When LaYGa₂O₆ in I4̄2m, #121 is calculated with DFT-LDA, the hole conductivity effective mass (directional harmonic mean) is 0.979 m_e. When InAg₂AuO₂ in P2₁/m, #11 is calculated with GGA-PBE, the calculated electronic band gap is 0.00 eV. We ran DFT-LDA on neutral Mo on the Ti site in TiMoS₄ in P6̄m2, #187 (24-atom cell, chemical potentials of the pure elements) (remark: doubtful: it includes the strain energy of another functional's geometry) and found that its formation enthalpy is 1.43 eV. When TeSe₃O₁₂ in P1̄, #2 is calculated with PBE+D3(BJ), the hole conductivity effective mass (directional harmonic mean) is 2.676 m_e. We ran GGA-PBE on Nb₆C₂N in P312, #149 and found that its V/N is 14.1 Å³ per atom. We ran DFT-LDA on GeBi₂Te₄ in R3m, #160 and found that its me* is 0.12 m_e. When Sb at the S position (site 1 of 3) in Zr₂S₃Se in P3m1, #156 (1 out of 12) is calculated with PBE+D3(BJ) (remark: doubtful), the net spin magnetization integrated over the cell is 0.436 μ_B and the largest on-site spin moment is 0.084 μ_B. We ran GGA-PBEsol on the (010) surface of In2AlP3 in Cc (18.2 Å film) and found that its surface energy σ is 0.83 J/m2. We ran GGA-PBE on a neutral interstitial F atom in GaAl₅PAs₅ in Pm, #6 (supercell size: 24 atoms) and found that its maximum host-atom displacement is 0.325 angstrom. We ran LAK on the (11-20) surface of NaBiSeTe in R3m (6.5 Å film) and found that its electron affinity (EA) is 3.96 eV. Experiment gives ZnSe (F-43m) a surface energy of 0.6 J/m² ((110) face, fracture energy, fracture experiments). We ran r2SCAN meta-GGA on the (10-10) surface of wurtzite ZnSe in P63mc (10.4 Å film) and found that its surface energy σ is 0.38 J/m2. When Li4Mg2SiSn in Cmm2 is calculated with WC, the calculated occupied-unoccupied gap is 0.037 eV. We ran PET-OMAD-S (machine-learned potential) on the (010) surface plane of TaNbN₂ in Pmc2₁, #26 (5.7-Å-thick slab) and found that its surface energy σ is 1.52 J/m2. When neutral Sn on the Nb site in cubic niobium-tin (supercell size: 32 atoms) is calculated with GGA-PBEsol, the mean outward relaxation of the nearest neighbours around the defect is 0.051 angstrom and the maximum host-atom displacement is 0.104 angstrom. When Au at the Ag position in AgAl in R3̄m, #166 (1 out of 16) is calculated with GGA-PBEsol, the lattice constant a is 2.925 angstrom, the c-axis lattice parameter is 13.12 angstrom, the average distance from the dopant site to its 12 nearest neighbors is 2.842 angstrom and the volumetric strain based on volume per atom is 0.077 %. When the (10-10) surface of PbCdS2 in R-3m (3.5 Å film) is calculated with SCAN, the electron affinity (EA) is 3.65 eV. When the (110) surface plane of SrMgSe₂ in P4/mmm, #123 (5.9-Å-thick slab) is calculated with r2SCAN meta-GGA, the surface energy σ is 0.28 J/m2. When the neutral I vacancy in SbI₃ (antimony triiodide) in P3̄1m, #162 (supercell size: 24 atoms) is calculated with PBE+D3(BJ), the mean outward relaxation of the nearest neighbours around the defect is -0.219 angstrom and the maximum host-atom displacement is 0.310 angstrom. We ran RPBE on a sheet of PdPtSe2S2 and found that its calculated electronic band gap is 1.20 eV. Experiment gives AlAs (F-43m) an electronic permittivity of 8.16 (zincblende) and a refractive index of 3.2 (300 K). We ran GGA-PBE on cubic aluminum arsenide and found that its average high-frequency dielectric constant is 9.540, its polarization-averaged long-wavelength refractive index is 3.089 and its birefringence (ne − no) is 0.000. When an atomically thin sheet of InAlSeTe in P3m1, #156 (2L) is calculated with PBE0@PBE, the calculated minimum direct band gap is 1.842 eV. We ran GGA-PBE on the (010) surface plane of SnSiO₄ in Cmmm, #65 (9.7-Å-thick slab) (remark: doubtful: it includes the strain energy of another functional's geometry) and found that its surface energy σ is 1.14 J/m2. When the (010) surface plane of Ti₂SiGe in P6̄m2, #187 (5.2-Å-thick slab) is calculated with GGA-PBEsol, the average nearest-neighbor distance is 2.512 angstrom, the film thickness measured between the outermost atomic centers is 3.942 angstrom and the minimum atomic pair distance r_min is 2.496 angstrom. When a film with its surfaces parallel to the (101̄0) planes of Ta₂C (tantalum hemicarbide) (thickness ≈ 11 Å, Nb substituted for the outermost Ta) is calculated with rev-vdW-DF2, the calculated electronic band gap is 0.00 eV. When a neutral C-on-Si antisite in 2H-SiC in P63mc (36-atom cell, C-rich) is calculated with SCAN (remark: doubtful: it includes the strain energy of another functional's geometry), the formation enthalpy is 3.26 eV. When Zr at the Sc position in rock-salt scandium nitride (1 out of 16) is calculated with GGA-PBE, the substitution energy E_sub is -0.36 eV. When Si3GeSn2 in Imm2 is calculated with GGA-PBE, the transverse elastic wave velocity in the polycrystal is 3.145 km s⁻¹ and the elastic-constant Debye temperature TD is 349.7 K. We ran GGA-PBE on YInScAlO₆ in R3, #146 and found that its V/N is 11.8 Å³ per atom. We ran MACE-MPA-0 (machine-learned potential) on Nb3Ni8 in C2/m and found that its incompressibility is 213 GPa. When TaNbW2S7O in Cm is calculated with GGA-PBE, the formation energy from the elements is -0.86 eV atom⁻¹. When Zn₃Se₂S in Imm2, #44 is calculated with BLYP, the calculated electronic band gap is 1.16 eV. When the (001) surface plane of CsGaS₂-mC16 (11.0-Å-thick slab) is calculated with HSE06@PBE, the calculated minimum direct band gap is 3.823 eV.